First-principles data

RPBE on rescaled rev-vdW-DF2 geometries predicts that stepped Rh(211) with an adsorbed layer of atomic N (9.9 nitrogen atoms per square nanometer) (remark: the same calculation in rev-vdW-DF2 missed its lab check on pure metals; metastable, as a structure with two adatoms bonded lies lower) has a layer adsorption energy per N atom, referenced to NH3(g) minus 3/2 H2(g), exothermic negative of 1.24 eV.
r2SCAN+rVV10 on rescaled rev-vdW-DF2 geometries predicts that a layer of atomic N on the Mo(111) surface (5.8 N atoms/nm²) (remark: the same calculation in rev-vdW-DF2 missed its lab check on pure metals) has a layer adsorption energy per N atom, referenced to NH3(g) minus 3/2 H2(g), exothermic negative of -0.72 eV.